First-principles data

In the lab, CrF3 (rhombohedral, R-3c) shows a density of 3.8 g/cm³. r²SCAN+U predicts that CrF3 (Pnma) has a ρ_calc of 3.79 g/cc and an E_hull (compound itself excluded from the hull) of 5 meV per atom.
GGA-PBEsol gives Ni7CuAs (P42/mnm) a ρ_calc of 9.42 g/cc and a density of states at the Fermi level of 1.17 per eV per atom.
In experiments on CuFeO2 (delafossite, R-3m), the density is 5.41 g/cm³. r²SCAN predicts that CuFeO2 (I-42d) has a ρ_calc of 5.44 g/cc and a cohesive energy of 4.71 eV atom⁻¹.
r²SCAN predicts that MoReN (P-6m2) has a ρ_calc of 14.07 g/cc, a cohesive energy of 6.26 eV atom⁻¹ and a density of states at the Fermi level of 0.30 per eV per atom.